compound & case & method & remark & d(W–F) at the TS (bond cleaved) [Å] & lower bound on ν‡ (imaginary mode, absolute value) [cm⁻¹] \\
\hline
bare TiN(100) & reaction WF5* → WF4* + F* (further dissociation; following WF6 → WF5* + F*; the grafted W is bonded to one N of the surface), 1.16 nm² cell & r2SCAN+rVV10 & its electronic state is in doubt & 2.97 & 142 \\